Calculated properties

Ba$_2$PtSe in P4/mmm, No. 123 by PET-MAD-S 1.6+D3(BJ) (machine-learned potential) (remark: without LO-TO splitting) -> highest Γ-point phonon frequency 136 cm^-1
In$_3$GaN$_2$As$_2$ in Cm, No. 8, ε$_{biax}$ = +1% in the (010) plane, all other strains zero by PET-MAD-S 1.6+D3(BJ) (machine-learned potential) (remark: without LO-TO splitting) -> highest Γ-point phonon frequency 522 cm^-1